## (010) CaMnF6 surface (C2/m, #12), 8.6 Å thick film
r2SCAN results
surface energy per unit area: 0.66 J/m^2

## ZrPdSi (Pnma), Zn substituting for Pd, 1 in 8
HSE06 results
ΔE_sub: 1.81 eV

## (010) ordered CdS0.2Se0.2Te0.6 surface (Cm, #8), 8.9 Å thick film
r2SCAN results
surface energy per unit area: 0.28 J/m^2

## Ge9Si5 (Cm, #8)
LDA results
calculated largest energy gap near the Fermi level: 0.407 eV
calculated energy of the lowest unoccupied state relative to the highest occupied state: 0.407 eV

## V3Pt5 (Amm2, #38)
BEEF-vdW results
density of states N(E) averaged over approximately E_F ± 0.4 eV: 1.034 states/eV per atom

## ordered Ga0.75Al0.25P0.25As0.75 (Pmm2, #25), Cd dopant on a Ga site (Cd_Ga) (next to 3 As and 1 P), on 1 of 12 sublattice sites
HSE06 results
remark: doubtful: it includes the strain energy of another functional's geometry
ΔE_sub: 1.61 eV

## (001) ordered Ge0.2Si0.8 surface (I41/amd, #141), hydrogen-terminated film, 20.5 Å thick
HSE06 results
conduction band minimum below the vacuum level: 3.75 eV

## thortveitite-type In2Si2O7, Co dopant on an In site (Co_In), on 1 of 6 sublattice sites
r2SCAN+rVV10 results
total magnetization of the cell: 4 Bohr magnetons
largest local spin magnetic moment μ_spin: 3.098 Bohr magnetons

## Mg3PtPd2 (P4/mmm, #123), Li dopant on a Pd site (Li_Pd), 5.56% Li doping
r2SCAN results
lattice parameter a: 3.027 Å
lattice constant c: 10.24 Å
mean dopant–neighbour distance over the 12 closest atoms: 2.863 Å
relative change in volume per atom: 0.413 %

## La3PdPt3Ga4 (Imm2, #44)
PET-MAD-S 1.6 (machine-learned potential) results
polycrystalline shear wave velocity: 1.295 km s⁻¹
Debye temperature Θ_D from the average sound velocity: 157.4 K

## Hf3Pt2NiAl3 (P-62m, #189)
r2SCAN results
ΔE_f: -0.97 eV atom⁻¹

## Ta3Au2 (I4/mmm)
PET-MAD-S 1.6 (machine-learned potential) results
remark: without LO-TO splitting
highest-frequency Γ mode without LO–TO splitting: 179 cm^-1

## (100) KNi2Sb2P2 surface (Immm, #71), 9.4 Å thick film
r2SCAN results
average nearest-neighbour interatomic distance: 2.444 Å
z_max − z_min of the slab's atomic positions: 8.129 Å
shortest interatomic distance: 2.131 Å

## SrSbO3 (R3)
DD-RSH-CAM results
calculated VBM–CBM gap: 4.15 eV

## MgHfPt14 (P4/mmm, #123), neutral Pt vacancy (V_Pt) (site 1 of 5), 32-atom supercell, elemental reference states
PBEsol results
formation enthalpy: 0.93 eV

## Ti2NiAu (P4mm, #99), Cu dopant on a Ni site (Cu_Ni), on 1 of 8 sublattice sites
PET-OMat-S (machine-learned potential) results
ΔE_sub: 0.26 eV

## (110) VNi2Zn surface (P4/mmm, #123), 9.0 Å thick film
PBEsol results
density of states N(E) averaged over approximately E_F ± 0.2 eV: 0.762 states/eV per atom

## ordered Hf0.25Zr0.75Se1.5Te0.5 (P3m1, #156), neutral interstitial Te (Te_i), 36-atom supercell, elemental reference states
rVV10 results
formation enthalpy: 2.25 eV

## MgV2Ga4 (I4/mmm), Mo substituting for V, 1 in 8
PBEsol results
remark: doubtful
spin polarization near E_F: 2.45 %
total magnetization of the cell: 0.246 Bohr magnetons
largest local spin magnetic moment μ_spin: 0.913 Bohr magnetons

## Mg5Sc3 (Cmmm, #65), Lu dopant on a Sc site (Lu_Sc) (14-fold site), on 1 of 12 sublattice sites
r2SCAN results
ΔE_sub: 0.05 eV

## Ta3Nb4N7 (I4/mmm, #139), B dopant on a N site (B_N) (site 4 of 4), 7.14% B doping
r2SCAN-L results
density of states N(E) averaged over approximately E_F ± 0.4 eV: 0.408 states/eV per atom

## Sc3RuCo2Ga3 (P31m, #157), neutral Ga-on-Co antisite defect (Ga_Co), 27-atom simulation cell
PBEsol results
density of states N(E) averaged over approximately E_F ± 0.4 eV: 0.735 states/eV per atom
total magnetization of the cell: 0.000 Bohr magnetons
largest local spin magnetic moment μ_spin: 0.000 Bohr magnetons

## MgRh2Al (P4/mmm)
LDA results
density of states N(E) averaged over approximately E_F ± 0.4 eV: 0.325 states/eV per atom

## ordered Sn0.25Ge0.75O2 (P2/m, #10), Ga dopant on a Sn site (Ga_Sn), on 1 of 4 sublattice sites
HSE06 results
remark: doubtful: a missing or small moment may come from starting with too little spin, or none
calculated largest energy gap near the Fermi level: 3.323 eV